Calculated properties

Sr8NiZn2 (space group C2/m) by r2SCAN+rVV10 → volume 43 Å³/atom
ordered Pt3In0.5Ga0.5 (space group P4/mmm) by r2SCAN meta-GGA → volume 16 Å³/atom
La2MnIr4Ge3 (space group P-4m2) by r2SCAN meta-GGA → volume 19 Å³/atom
CuMnTe2 (space group P-4m2) by r2SCAN+rVV10 → volume 27 Å³/atom
Sr3Fe2N4 (space group Pnna) by r2SCAN meta-GGA → volume 16 Å³/atom
ordered NiTe0.5Se0.5 (space group Cm) by r2SCAN meta-GGA → volume 20 Å³/atom
CaRhGa3 (space group I4mm) by r2SCAN meta-GGA → volume 19 Å³/atom
Na2LaBiS4 (space group P2/m) by r2SCAN+rVV10 → volume 24 Å³/atom